formula & case & functional & remark & core-level As 3d binding-energy shift (relative to the perfect crystal) [eV] & final-state (screening) part of the As 3d shift (relative to the perfect crystal) [eV] \\
\hline
ZB gallium arsenide & (Vac(Ga) + As(Ga)) complex, charge -1, atom: As with 4 As at 2.49 to 2.51 Å, part of the defect & r²SCAN ΔSCF & such values missed their lab check; one k-point can split like atoms by about 0.3 eV; less sure, as charge may have moved towards the hole & 1.52 & -0.26 \\